At the PBEsol+DMFT level, a (100) film of Ni2Si (about 8 Å thick, with Co for the outermost Ni) shows a maximum long-time d-shell magnetic moment in the paramagnetic phase of 0.608 Bohr magnetons, a max. instantaneous d moment of 1.469 Bohr magnetons and a quasiparticle mass enhancement factor m*/mb of 1.795.
At the PBEsol+DMFT level, Ta_Hf (site 1 of 2) in Hf₃FePt₁₂ (P4/mmm, tetragonal) (1 in every 6 substituted) shows a maximum long-time d-shell magnetic moment in the paramagnetic phase of 3.069 Bohr magnetons and a max. instantaneous d moment of 3.166 Bohr magnetons.
At the PBEsol+DMFT level, V_Co⁰ (site 1 of 3) in Mn₆Co₅Pt (Immm, orthorhombic) (24 atoms/cell) shows a maximum long-time d-shell magnetic moment in the paramagnetic phase of 3.467 Bohr magnetons and a max. instantaneous d moment of 3.646 Bohr magnetons.
At the PBEsol+DMFT level, NiSn₂ (Fm-3m, cubic) shows a maximum long-time d-shell magnetic moment in the paramagnetic phase of 0.042 Bohr magnetons, a max. instantaneous d moment of 0.957 Bohr magnetons and a quasiparticle mass enhancement factor m*/mb of 1.135.
At the PBEsol+DMFT level, LaCoBN(100) surface (P4/nmm, tetragonal) (9.2 Å thin film) shows a maximum long-time d-shell magnetic moment in the paramagnetic phase of 0.221 Bohr magnetons, a max. instantaneous d moment of 1.424 Bohr magnetons and a quasiparticle mass enhancement factor m*/mb of 1.254.
At the PBEsol+DMFT level, Br_B in tau-Co₂₀Al₃B₆ (1 in every 6 substituted) shows a maximum long-time d-shell magnetic moment in the paramagnetic phase of 0.720 Bohr magnetons and a max. instantaneous d moment of 1.561 Bohr magnetons.
At the PBEsol+DMFT level, Mg substituting for Mn (6-fold site) in Cr3Mn3Te8 (R-3m) (1 in 6) shows a maximum long-time d-shell magnetic moment in the paramagnetic phase of 4.195 Bohr magnetons and a max. instantaneous d moment of 4.259 Bohr magnetons.
At the PBEsol+DMFT level, V_Mn⁰ in beta-manganese dioxide (P4₂/mnm, tetragonal) (24 atoms/cell) shows a maximum long-time d-shell magnetic moment in the paramagnetic phase of 2.794 Bohr magnetons and a max. instantaneous d moment of 3.042 Bohr magnetons.
According to PBEsol+DMFT, HfZrMoS₆ (P312, trigonal) has a maximum long-time d-shell magnetic moment in the paramagnetic phase of 1.208 Bohr magnetons and a max. instantaneous d moment of 2.075 Bohr magnetons.
According to PBEsol+DMFT, V_Mo⁰ (next to 6 C) in CrMoCN (P-3m1, trigonal) (32 atoms/cell) has a maximum long-time d-shell magnetic moment in the paramagnetic phase of 0.106 Bohr magnetons and a max. instantaneous d moment of 1.856 Bohr magnetons.
At the PBEsol+DMFT level, Ni_Zn in ZnC (P6₃/mmc, hexagonal) (25% Ni-doped) shows a maximum long-time d-shell magnetic moment in the paramagnetic phase of 0.202 Bohr magnetons and a max. instantaneous d moment of 0.964 Bohr magnetons.
According to PBEsol+DMFT, a neutral Co vacancy in ScCo2 (Fd-3m) (24-atom cell) has a maximum long-time d-shell magnetic moment in the paramagnetic phase of 0.391 Bohr magnetons and a max. instantaneous d moment of 1.498 Bohr magnetons.
At the PBEsol+DMFT level, Au substituting for Ag (site 3 of 3) in CoAg (P-3m1) (16.7% Au) shows a maximum long-time d-shell magnetic moment in the paramagnetic phase of 1.524 Bohr magnetons and a max. instantaneous d moment of 1.835 Bohr magnetons.
According to PBEsol+DMFT, the (001) surface of Mg2CuAs2O8 (P-1) (18.6 Å film) has a maximum long-time d-shell magnetic moment in the paramagnetic phase of 0.864 Bohr magnetons and a max. instantaneous d moment of 0.941 Bohr magnetons.
According to PBEsol+DMFT, Hf_Ti in TiTa₂NiSi₄ (Pmm2, orthorhombic) (1 in every 4 substituted) has a maximum long-time d-shell magnetic moment in the paramagnetic phase of 0.182 Bohr magnetons and a max. instantaneous d moment of 1.614 Bohr magnetons.
According to PBEsol+DMFT, Fe₃Ge(110) surface (Fm-3m, cubic) (6.0 Å thin film) has a maximum long-time d-shell magnetic moment in the paramagnetic phase of 2.390 Bohr magnetons and a max. instantaneous d moment of 2.658 Bohr magnetons.